Simulation summary

| Formula | Space group | Case | Theory | Remark | Result |
|---|---|---|---|---|---|
| interstitial-type O defect near the boundary of non-crystalline Hf0.5Zr0.5O2 on non-crystalline SiO2 | - | 4.0 Å inside amorphous Hf0.5Zr0.5O2 from interface 1, 3×Hf + 1×O bonding in charge state +2, 1×Hf + 1×Si in charge state -2 | hybrid DFT (HSE06) | one site in one model; includes a wider rearrangement of the stack; the defect moves or rebonds away from this site; not converged with the cell's size; its depth differs with its charge; this method missed its lab check | effective correlation energy U (charge 0) 1.99 eV; effective correlation energy U (charge -1) -1.07 eV |
| a 2-atom Zn cluster on bare TiC(100) | - | unreacted with the surface | DFT-PBEsol | the same calculation in r2SCAN+rVV10 missed its lab check | energy of the heaped or upright form less the flat-lying form 0.77 eV |
| InGaZnO4 (R3m) containing 1.4×10²¹ cm⁻³ of Sc_Zn defects (11.1% of Zn sites) | - | crystal with separate Ga and Zn layers, neutral dopants in a periodic supercell, undoped r2SCAN lattice parameters, without SOC | DFT (r2SCAN) | the same calculation in HSE06 missed its lab check | Fermi level above the valence band edge 3.234 eV; rise of the absorption edge 1.498 eV; optical effective mass of the electrons 0.472 m_e; unscreened plasma energy 2.00 eV |
| hydroxylated hexagonal La2O3(0001) surface with 10.0 OH/nm² | - | band of the O-H stretch of hydrogen-bonded OH bonded to two La (one mode per cell) at the reacting site before the step O-H* + HfCl4 → O-HfCl3* + HCl, 1.2 nm² supercell | DFT-PBEsol | one of several forms of this termination | mean length of the stretching bonds 0.985 Å |
| bixbyite yttrium(III) oxide | - | F incorporated on the O sublattice next to H in an interstitial position, charge 0, C1 symmetry, atom: the defect's H, with 4 Y and 6 O as neighbours | DFT (r2SCAN) | - | on-site force constant (stiffest axis, with all other atoms held) 5.54 eV/Å²; on-site force constant (middle axis, with all other atoms held) 4.52 eV/Å²; on-site force constant (softest axis, with all other atoms held) 3.33 eV/Å²; harmonic zero-point energy with H less that with D 59 meV |
| W at the fcc Ir Σ9 (114)[1-10] symmetric tilt GB | - | Ir substitutional site, 0.9 Å off the boundary plane, 1 solute/1.25 nm² | DFT (r2SCAN) | this method missed its lab check | segregation energy from a substitutional site in bulk Ir (negative if bound) -0.36 eV |
| rutile germanium oxide | - | W incorporated on the Ge sublattice next to a Ge vacancy, at the lowest point of the migration energy curve | hybrid DFT (HSE06) | not checked against measurements | relaxation volume (charge -2, Fermi level at the valence band top) 11.5 Å³; relaxation volume (charge -2, Fermi level at the conduction band bottom) -5.4 Å³ |
| reaction Ru(C2H5)Cp(CO)2* → Ru(cyclo[CCHCHCHCH])(C2H5)(CO)2* + H* on Ru(0001) precovered with 10.1 O per nm² | - | 1.59 nm² surface supercell | RPBE//rev-vdW-DF2 | the reactant is unbound in this method, so this means little | activation barrier from the adsorbed reactant 0.24 eV |
| α-cristobalite SiO2(101) surface with 4.9 single silanol groups per nm² | - | band of the O-H stretch of hydrogen-bonded OH bonded to Si (one mode per cell) at the reacting site after the step In-O-H* + HfCl4 → In-O-HfCl3* + HCl (earlier: InMe3 binds at O-H and loses Me as CH4, then H2O replaces the grafted group's Me with OH, releasing CH4 (twice)), 1.6 nm² supercell | rev-vdW-DF2 | not checked against measurements; the product may have lower forms | infrared intensity (per cell, field normal to the surface) 220 km/mol |
| vacancy-compensated, anion-doped Pca2₁ ZrO2 with N on 3.12% of anion sites and 1.56% of O sites empty | - | constrained to polar-phase (001) (ε_biaxial = 0%), own most stable orientation, Zr32O61N2 per cell | r2SCAN+rVV10 | - | mean Bader charge of Zr 2.67 e; mean Bader charge of O -1.35 e; mean Bader charge of N -1.69 e |
| elementary step CH3CH2I(ad) → CH3CHI(ad) + H(ad) on acac-modified Mo(110) (ligand density 2.3 nm⁻²) | - | 1.75 nm² cell, acac: acetylacetonate | harmonic transition-state theory on optB88-vdW//rev-vdW-DF2 | the same calculation in rev-vdW-DF2 missed its lab check on clean surfaces' barriers; the layer has a lower arrangement that the search missed | log10 of the forward rate constant in s⁻¹ (200 °C) 1.9; log10 of the forward rate constant in s⁻¹ (300 °C) 3.6; log10 of the forward rate constant in s⁻¹ (400 °C) 4.9 |
| CuAl | C2/m | randomly distributed substitutional N on Cu sites, 6.0 defects per 100 lattice sites, i.e. 12% of the Cu sublattice | DFT-PBEsol | the lattice partly rebuilt itself on relaxing | root-mean-square displacement of the atoms from their lattice sites 0.45 Å; largest principal strain against the perfect crystal at equal volume (in any cell, uncertain by up to 2 points) 1.5 % |
| near-interface H-decorated B_C defect in the polar-face SiO2/4H-SiC stack | - | 3.8 Å deep in 4H-SiC, interface 1, Si-face (0001) 4H-SiC/SiO2 | HISS | one site in one model; one charge is only metastable; the same calculation in HSE06 missed its lab check | transition level above valence band of 4H-SiC (0/-1) 3.93 eV |
| a-InGaZnO4 (cooling rate 270 K/ps) | - | Zn atom (bonded to 4 O; 3.41 Å from the defect) at an O vacancy with one H 4.0 Å away (charge +1; as H on metal; the missing O was bonded to 1 In and 2 Zn; the metals nearest to the vacant site are Zn at 1.8 Å, In at 2.2 Å, Zn at 2.3 Å, In at 2.8 Å and Ga at 3.1 Å) | DFT (r2SCAN) | not checked against measurements; a learned potential made the glass; includes a lasting rearrangement of the glass; without the cell's charged background, about 0.2 eV higher per unit of positive charge; with the core hole its sign may differ | initial-state Zn 1s binding-energy shift (relative to its element's mean in the defect-free film) -0.04 eV; initial-state Zn 1s binding-energy shift (relative to the same atom without the defect) 0.03 eV |
| HfSiO4 (amorphous) | - | reaction Hf-O + CH3OH → Hf-OCH3 + H-O of one molecule with one Hf-O bond, min. found across such bonds | rev-vdW-DF2 on r2SCAN+rVV10 geometries | barely checked against measurements; a learned potential made the glass; probably about 0.2 eV too low, to judge by coupled cluster on molecules; the search is unsure in glasses with a metal | transition-state energy (relative to the free gas and the empty glass) -0.35 eV |
| N_O defect near the interface between amorphous HfO2 and the amorphous InGaZn4O7 beneath it | - | layer: amorphous InGaZn4O7, distance from interface 2: 2.9 Å, bonded atoms: 1 Ga + 3 Zn | TASK | one site in one model; shallow levels aren't counted; includes a wider rearrangement of the stack; a more oxidized form may be more stable; its depth differs with its charge | stable charge with the Fermi level at the VBM of amorphous InGaZn4O7 5 e; stable charge with the Fermi level at the CBM of amorphous InGaZn4O7 -1 e |